ωB97M-V//ωB97X-D3(BJ) gives the gas-phase ligand exchange Pt(CH3)3Cp + SiH3N(CH3)2 → Pt(N(CH3)2)(CH3)2Cp + SiH3CH3 (remark: not checked against measurements) an enthalpy of reaction at 298 K of 71.4 kJ/mol, a reaction Gibbs energy Δ_rG at 100 °C and 1 bar of 89.7 kJ/mol, a reaction Gibbs energy Δ_rG at 200 °C and 1 bar of 93.8 kJ/mol, a reaction Gibbs energy Δ_rG at 300 °C and 1 bar of 97.7 kJ/mol and a reaction Gibbs energy Δ_rG at 400 °C and 1 bar of 101.4 kJ/mol.
PBE0-D3(BJ)//ωB97X-D3(BJ) gives the insertion W(CH3)6(g) + SiH2(g) → W(SiH2CH3)(CH3)5(g) (remark: the same calculation in ωB97M-V missed its lab check on transition metals' reaction enthalpies) an enthalpy of reaction at 298 K of -300.8 kJ/mol.
PBE0-D3(BJ)//ωB97X-D3(BJ) predicts that the oxidative addition of PH3 to Rh(C2H4)(acac) in the gas phase, giving RhH(C2H4)(acac)(PH2) (acac: acetylacetonate) (remark: the same calculation in ωB97M-V missed its lab check on transition metals' reaction enthalpies; the bond is only partly broken in the product) has an enthalpy of reaction at 298 K of -130.9 kJ/mol.
PBE0-D3(BJ)//ωB97X-D3(BJ) predicts that the gas-phase conversion of Ru(dmbd)(CO)2 into RuH(dmbd)Br(CO)2 through oxidative addition of HBr (dmbd: 2,3-dimethylbutadiene) (remark: the same calculation in ωB97M-V missed its lab check on transition metals' reaction enthalpies; the path may end in a higher isomer of the product) has an enthalpy of reaction at 298 K of -98.8 kJ/mol.
PBE0-D3(BJ)//ωB97X-D3(BJ) predicts that the gas-phase protolysis Ti(N(CH3)2)3Cp + HCOOH → Ti(N(CH3)2)2(HCOO)Cp + HN(CH3)2 (remark: the same calculation in ωB97M-V missed its lab check on transition metals' reaction enthalpies) has an enthalpy of reaction at 298 K of -70.3 kJ/mol.
CCSD(T)//ωB97X-D3(BJ) gives the reaction of AlH2F with H2 to form AlH3 and HF in the gas phase an enthalpy of reaction at 298 K of 178.4 kJ/mol.
ωB97M-V//ωB97X-D3(BJ) predicts that the bimolecular oxidative-addition reaction between CoH(PF3)3(g) and Si2H6(g) producing CoH(SiH3)2(PF3)3(g) (remark: this method missed its lab check on transition metals' reaction enthalpies) has an enthalpy of reaction at 298 K of -153.3 kJ/mol, a reaction Gibbs energy Δ_rG at 100 °C and 1 bar of -82.3 kJ/mol, a reaction Gibbs energy Δ_rG at 200 °C and 1 bar of -63.3 kJ/mol, a reaction Gibbs energy Δ_rG at 300 °C and 1 bar of -44.5 kJ/mol and a reaction Gibbs energy Δ_rG at 400 °C and 1 bar of -25.8 kJ/mol.
PBE0-D3(BJ)//ωB97X-D3(BJ) gives the reaction of SiHF3 with H2 to form SiH2F2 and HF in the gas phase an enthalpy of reaction at 298 K of 140.2 kJ/mol.
PBE0-D3(BJ)//ωB97X-D3(BJ) gives the reaction of W(CH3)6 with HCOOH to form W(HCOO)(CH3)5 and CH4 in the gas phase (remark: the same calculation in ωB97M-V missed its lab check on transition metals' reaction enthalpies) an enthalpy of reaction at 298 K of -138.8 kJ/mol.
r2SCAN-D4//ωB97X-D3(BJ) predicts that the reaction of MoCl2F3 with HF to form MoClF4 and HCl in the gas phase (remark: the same calculation in ωB97M-V missed its lab check on transition metals' reaction enthalpies) has an enthalpy of reaction at 298 K of -8.3 kJ/mol.
ωB97M-V//ωB97X-D3(BJ) predicts that the gas-phase abstraction Ru(dmbd)(CO)3 + O → Ru(CH3C(CH2)C(CH2)CH2)(CO)3 + OH (dmbd: 2,3-dimethylbutadiene) (remark: this method missed its lab check on transition metals' reaction enthalpies) has an enthalpy of reaction at 298 K of -39.2 kJ/mol, a reaction Gibbs energy Δ_rG at 100 °C and 1 bar of -50.3 kJ/mol, a reaction Gibbs energy Δ_rG at 200 °C and 1 bar of -53.6 kJ/mol, a reaction Gibbs energy Δ_rG at 300 °C and 1 bar of -57.0 kJ/mol and a reaction Gibbs energy Δ_rG at 400 °C and 1 bar of -60.5 kJ/mol.
ωB97M-V//ωB97X-D3(BJ) gives the reaction of HfF3I with HI to form HfF2I2 and HF in the gas phase (remark: this method missed its lab check on transition metals' reaction enthalpies) an enthalpy of reaction at 298 K of 43.4 kJ/mol, a reaction Gibbs energy Δ_rG at 100 °C and 1 bar of 45.3 kJ/mol, a reaction Gibbs energy Δ_rG at 200 °C and 1 bar of 46.2 kJ/mol, a reaction Gibbs energy Δ_rG at 300 °C and 1 bar of 47.1 kJ/mol and a reaction Gibbs energy Δ_rG at 400 °C and 1 bar of 48.0 kJ/mol.